- Al(Me-amd)I adsorbed on Al-terminated θ-CuAl2(001), Me-amd: N,N'-dimethylacetamidinate: rev-vdW-DF2 work function shift on adsorption at 1 adsorbate per 1.46 nm² 0.17 eV, highest-frequency harmonic mode of the adsorbate 3013 cm^-1
- Si2H6 on an otherwise clean Ti(0001) surface, coverage 0.84 per nm², reacted: split into Si2H2 (on Ti) and 4 × H (on Ti), 4 Si-H bonds opened: r²SCAN+rVV10 (remark: the slab's magnetism is unchecked; the slab's magnetism is probably much exaggerated) change in surface work function due to the adsorbate 0.35 eV, absolute Hirshfeld spin moment of the adsorbate 0.22 μ_B
- AlMe3 adsorbed on bare WC(0001), ending in W, coverage 1.14 per nm², intact: r²SCAN+rVV10 (remark: at best metastable, as a reacted form is lower in r2SCAN+rVV10) change in surface work function due to the adsorbate -0.89 eV